Calculated properties

Q: What does r2SCAN give for the Ba<sub>3</sub>Sr(100) surface in C2/m, #12 (15.3 Å thick film)?
A: The mean distance to the closest neighbouring atom is 4.447 Å, the vertical distance between the film's topmost and bottommost nuclei is 12.79 Å and the minimum distance between any two atoms is 4.384 Å.

Q: What does PBEsol give for the Na<sub>2</sub>TiNi<sub>2</sub>S<sub>4</sub>(010) surface in C2/m, #12 (5.2 Å thick film)?
A: The mean distance to the closest neighbouring atom is 2.304 Å, the vertical distance between the film's topmost and bottommost nuclei is 4.296 Å and the minimum distance between any two atoms is 2.088 Å.

Q: What does r2SCAN give for the NaCl-type YS(001) surface (13.6 Å thick film)?
A: The mean distance to the closest neighbouring atom is 2.716 Å, the vertical distance between the film's topmost and bottommost nuclei is 11.48 Å and the minimum distance between any two atoms is 2.645 Å.

Q: What does PBEsol give for a (100) slab of Au<sub>6</sub>AgIn<sub>2</sub> (t ≈ 9 Å, outermost In atoms replaced with Cd)?
A: The mean distance to the closest neighbouring atom is 2.785 Å, the thickness excluding van der Waals radii is 7.479 Å and the distance from a substituent to the closest unsubstituted atom of the slab is 2.834 Å.